surface step ZrF$_{4}$* + SiCl$_{3}$* → ZrF$_{3}$* + SiCl$_{3}$F* at the Si-terminated (021) surface of ZrSi$_{2}$ (axes c < a < b)
functional: rev-vdW-DF2
remark: further bonds break past the saddle
d$_{TS}$(Zr-F), breaking bond: 3.20 Å
F···Si distance in the TS geometry (bond making): 2.09 Å
magnitude of the TS imaginary frequency with the slab atoms held fixed: 224 cm-1
Q$_{ads}$^TS (Bader, net): -1.15 e
zero-point energy contribution to the forward activation barrier: -0.04 eV